Computed values

formula; functional; remark; reaction enthalpy ΔH at T = 298 K [eV]
reaction TiCpCl3(g) + 7 SiH3Cl(g) → TiSi2(s) + 5 SiCl2(g) + 5/2 C2H2(g) + 21/2 H2(g); ωB97M-V with measured sublimation enthalpies and rev-vdW-DF2's formation energy of the solid; this method missed its lab check; 11.32
the reaction 5 Mo((CH3)3CN)2(N(CH3)2)2(g) + Si3H8(g) → Mo5Si3(s) + 10 CH3C(CH2)CH3(g) + 20 HCN(g) + 29 H2(g); ωB97M(2) with measured sublimation enthalpies and rev-vdW-DF2's formation energy of the solid; the same calculation in ωB97M-V missed its lab check; 28.54
reaction MoCp2Cl2(g) + 6 H2(g) → Mo(s) + 5 C2H4(g) + 2 HCl(g); ωB97M-V with measured sublimation enthalpies; this method missed its lab check; 0.31
5 Ti(N(CH3)2)4 + 9 SiH2Cl2 → Ti5Si3 + 6 SiHCl3 + 20 CH3NCH2 + 16 H2 (Ti5Si3 solid, all other species gaseous); ωB97M(2) with measured sublimation enthalpies and rev-vdW-DF2's formation energy of the solid; the same calculation in ωB97M-V missed its lab check; 21.90